Simulation summary

## schafarzikite-type NiSb2O4, (110) facet
r2SCAN+U results
anion-site hydrogen adsorption energy ΔE_ads: 0.86 eV

## Fe2V4O13 (space group P21/c), (110) surface, on: anion, u: Fe 0
r2SCAN+U with 0 eV on Fe results
anion-site hydrogen adsorption energy ΔE_ads: -1.01 eV